Computed values

r2SCAN run on Ti3Ir2Zn (P-3m1) finished: interband imaginary permittivity ε″ at 0.5 eV = 79, interband imaginary permittivity ε″ at 0.75 eV = 45, interband imaginary permittivity ε″ at 1 eV = 36, interband imaginary permittivity ε″ at 1.25 eV = 28, interband imaginary permittivity ε″ at 1.5 eV = 27, interband imaginary permittivity ε″ at 2 eV = 19
r²SCAN shifted to the HSE06 gap run on BaAl2GeS6 (P1) finished: direct optical absorption onset E_onset at 1 μm⁻¹ = 4.01 eV, calculated blueshift of the absorption onset from the bandgap = 0.13 eV, direct optical absorption onset E_onset at 10 μm⁻¹ = 4.22 eV, direct absorption coefficient at 589 nm = 0.00 per μm, limiting efficiency of a 0.5-micrometre-thick solar cell based on the direct absorption spectrum = 0.0 %
r²SCAN+rVV10 run on MnGaSn2S5 (Cmc21) finished: average Bader volume of Mn = 11.0 Å3, average Bader volume of Ga = 11.9 Å3, average Bader volume of Sn = 22.5 Å3, average Bader volume of S = 25.6 Å3
r2SCAN run on HgRhPuO6 (P-31c) finished: absolute value of the spin moment μ_S at the Pu site (SOC included) = 1.22 Bohr magnetons
r²SCAN+rVV10 run on CsTlHgTe2 (P2/c) finished: per-atom electron population of the occupied Cs(5p) states = 6.0, Cs 5p-band center vs. VBM (occupied states) = -8.89 eV, per-atom electron population of the occupied Tl(6s) states = 1.9, Tl 6s-band center vs. VBM (occupied states) = -5.03 eV, per-atom electron population of the occupied Tl(6p) states = 1.4, per-atom electron population of the occupied Hg(5d) states = 9.9
r²SCAN+U run on RbK2VF5 (Immm) finished: magnetization M = 0.00 μB/atom
r2SCAN run on LiPuClF4 (C2/m) finished: effective mass of holes in the b direction = 8.9 mₑ, hole effective mass at 6° from the c axis = 10 mₑ, hole mass 6° off the bc-plane normal = 44 mₑ
r2SCAN run on Y3IrSn3 (C2/m) finished: elastic modulus c46 = 3.4 GPa
r2SCAN run on Pd2PtAg (R-3m) finished: ω_p = 6.22 eV, root-mean-square Fermi velocity = 4.82 ×10⁵ m/s, ρλ = 7.81 ×10⁻¹⁶ Ω m², lowest plasma frequency ω_p = 5.08 eV, ħω_p (max) = 6.71 eV, ρ_0λ along the best axis = 6.46 ×10⁻¹⁶ Ω m²
r2SCAN run on beta-VO(PO4) (Pnma) finished: electron effective mass for density of states calculations = 7.9 mₑ, effective DOS N_c (T = 300 K) = 5.6e+20 cm^-3, energy of the next conduction band above the lowest one = 0.01 eV, effective mass of a hole (m*_h) = 3.1 mₑ, hole DOS mass m_dh = 5.9 mₑ, valence band effective density of states N_v at 300 K = 3.6e+20 cm^-3
r2SCAN run on CaHfGe2O7 (C2) finished: per-atom electron population of the occupied Hf(5d) states = 1.7, Hf 5d-band center vs. VBM (occupied states) = -2.90 eV, per-atom electron population of the occupied Ge(4s) states = 0.5, Ge 4s-band center vs. VBM (occupied states) = -6.82 eV, per-atom electron population of the occupied Ge(4p) states = 1.0, Ge 4p-band center vs. VBM (occupied states) = -3.73 eV
r²SCAN+rVV10 run on (C2H6OS)(CHBr3) (Cc) finished: per-atom electron population of the occupied S(3p) states = 2.7, S 3p-band center vs. VBM (occupied states) = -4.35 eV, per-atom electron population of the occupied Br(4p) states = 5.0, Br 4p-band center vs. VBM (occupied states) = -2.33 eV
r²SCAN+U run on Mg14NiAlO16 (P4/mmm) finished: maximum sphere-projected spin moment = 0.90 Bohr magnetons
r2SCAN run on CaMg3Ge2 (C2/m) finished: average Bader volume of Ca = 15.9 Å3, average Bader volume of Mg = 8.5 Å3, average Bader volume of Ge = 45.9 Å3
r2SCAN run on TaMnFe4 (F-43m) finished: average Bader volume of Ta = 15.3 Å3, average Bader volume of Mn = 12.4 Å3, average Bader volume of Fe = 12.6 Å3
r2SCAN run on ScZnGa (P-6m2) finished: L* = 74, a* = 1, CIELAB b* = 5, CIELAB chroma = 5